Simulation summary

Calculations on an O vacancy near the interface of amorphous HfO2 on monolayer MoS2 (3.0 Å into the amorphous HfO2 from interface 2, at a site bonded to 4 Hf) with HSE06+D3(BJ) (remark: one site in one model; a nearby site is lower; a lower state of another sort isn't counted; a lower structure may be missing; this method missed its lab check) yield an effective U for charge state +1 of 0.12 eV.
Calculations on wurtzite AlN co-doped with Ga (4.17% of cation sites) and Gd (4.17% of cation sites) (no applied stress, one SQS realization with cell contents Al$_{44}$Ga$_2$Gd$_2$N$_{48}$) with r2SCAN (remark: the same calculation in HSE06 missed its lab check; 4f levels left out) yield a calculated VBM–CBM gap (counting any defect levels) of 4.39 eV.
With r2SCAN, we obtain for W-doped MgZnO$_2$ (Pmc2₁), 12.5% W_Mg, 2.6×10²¹ cm⁻³ (ordered alloy, neutral dopants in a periodic supercell, undoped r2SCAN lattice parameters, without SOC) (remark: not checked against measurements; the host is distorted throughout the cell) an ε̄_d(maj) − E$_V$ of the W d level in the conduction band, majority spin of 4.88 eV, a bottom of the majority-spin W d level in the conduction band, above the valence band edge of 4.38 eV, an E$_{top}$ − E$_{VBM}$ of the majority-spin W d resonance in the conduction band of 6.40 eV, an occupation of the W d level in the conduction band in the majority-spin channel of 0.0 % and a W-projected weight of the spin-majority W d states in the conduction band of 52 %.
Calculations on B1-phase GaN with Be occupying 25% and Zr occupying 25% of cation sites (no applied stress, one SQS realization with cell contents Ga$_{24}$Be$_{12}$Zr$_{12}$N$_{48}$) with HSE06 on r2SCAN+rVV10 geometries (remark: this method missed its lab check) yield a calculated VBM–CBM gap (counting any defect levels) of 2.99 eV.
Calculations on a Ca atom occupying a Ga lattice site in β-Ga$_2$O$_3$ (at the Ga site with 6 O neighbors (average distance 2.00 Å), spin moment 2 μB in the +1 charge state and 1 μB in the 0 charge state, with the 0 charge state in a metastable structure) with HISS (remark: from an extrapolated curve; such barriers missed their lab check, and real ones can be far lower) yield a classical electron trapping barrier from configuration-coordinate potential energy curves, defect charge +1 before capture of 1.23 eV.
Calculations on an O atom (bonded to 1 In and 3 Ga; 3.56 Å from the defect) at an O vacancy holding one H (charge -1; as H on metal; the missing O was bonded to 1 In and 2 Ga; nearest metals Ga at 1.7 Å, Ga at 1.9 Å, In at 2.2 Å, In at 3.2 Å and Ga at 3.5 Å) in a-In-Ga-O (cation ratio In:Ga = 1:2) with r2SCAN (remark: such values missed their lab check; a learned potential made the glass; the structure isn't a minimum in HSE06; metals trap two of the electrons, and in HSE06 such forms are almost never as stable as charge +1) yield a C_Q(¹⁷O) of 4.15 MHz and a η$_Q$ of 0.49.
With LAK on r2SCAN geometries, we obtain for a Zn atom (bonded to 3 O; to 4 O without the defect; 1.85 Å from the defect) at an O vacancy (charge +2; the missing O was bonded to 3 Zn; nearest metals Zn at 1.8 Å, Zn at 1.9 Å, Ga at 3.0 Å, Ga at 3.1 Å and Ga at 3.2 Å) in a-Ga-Zn-O (cation ratio Ga:Zn = 1:2) (remark: such values missed their lab check; a learned potential made the glass; includes a lasting rearrangement of the glass) a ⁶⁷Zn quadrupolar coupling constant C_Q of 47.4 MHz.
With optB88-vdW//rev-vdW-DF2, we obtain for the reaction AlH3(N(CH3)3)* → AlH3* + N(CH3)3* on Al-terminated θ-CuAl2(001) precovered with 3.3 (Cp) per nm² (1.83 nm² cell) (remark: the same calculation in rev-vdW-DF2 missed its lab check on clean surfaces' barriers; the barrier may be far too high, as the path may not begin at the reactant's lowest pose; the saddle has no imaginary mode on a rigid slab; the surface itself rearranges; the layer rearranges into a higher form than its reference, and a lower one may exist; the search may have missed a lower arrangement of the layer; the clean surface's cell may differ in width) an E$_{TS}$(covered) − E$_{TS}$(clean), both relative to the gas phase of 0.75 eV.
Calculations on polar orthorhombic (Pca21) HfO$_2$ with Sc on 6.25% of the cation sites and compensating vacancies on 1.56% of the O sites ((001)-oriented film at -1% epitaxial strain, biaxial, one Hf$_{30}$Sc$_2$O$_{63}$ special quasirandom structure, uniform switching through the Pbcm phase, oxygen ions passing through the cation planes) with PBEsol (remark: not checked against measurements) yield a ferroelectric switching barrier of 160.2 meV per formula unit, a relative energy of the reversed state (initial state = 0, dopants not redistributed) of 1.7 meV per formula unit and a P$_s$ = ΔP/2 along the c axis of 66.8 μC cm⁻².
Calculations on Pd on Al's site in CuAu-ordered GaAlAs2 (P-4m2) (an ordered alloy, in the growth that favours it most, with chemical potentials relative to the elements of -0.75 eV for Pd and -1.11 eV for Al) with r2SCAN with HSE06 band edges (remark: not checked against measurements) yield a ΔE$_f$(q = +1) with the Fermi energy at the VBM of 1.91 eV, a ΔE$_f$(q = 0) with the Fermi energy at the VBM of 2.16 eV, a ΔE$_f$(q = -1) with the Fermi energy at the VBM of 3.04 eV, a ΔE$_f$(q = -2) with the Fermi energy at the VBM of 4.50 eV, a ΔE$_f$(q = -3) with the Fermi energy at the VBM of 6.39 eV and a defect formation energy E^f for a mid-gap Fermi level of 2.12 eV.
Calculations on the ligand transfer F* + Si(CH3)4 → CH3* + SiF(CH3)3, which hands CH3 to a top Al atom (originally bonded to 5 F) on α-AlF$_3$, (11$\bar{2}$0) surface (cell area 1.39 nm²) with ωB97M-V//r2SCAN+rVV10 (remark: not checked against measurements) yield an energy of the most strongly bound state found relative to the separated reactants of -1.34 eV and a reaction energy from the most stable bound state found to the separated products of 1.48 eV.
With HSE06 ΔSCF on r2SCAN geometries, we obtain for an O atom (neighbours Zn at 2.05 Å (which has 5 O), In at 2.14 Å (5 O), In at 2.17 Å (6 O), In at 2.17 Å (5 O); 3.39 Å from the defect) at an O vacancy (charge +2; the missing O was bonded to 3 In and 1 Zn; nearest metals Zn at 1.3 Å, In at 2.3 Å, In at 2.4 Å, In at 2.9 Å and Zn at 3.2 Å) in amorphous In-Zn oxide (In:Zn = 5:1) (remark: not checked against measurements; a learned potential made the glass; includes a lasting rearrangement of the glass; without the cell's charged background, about 0.2 eV higher per unit of positive charge) an O 1s binding energy relative to the average for oxygen in the defect-free film of 0.43 eV.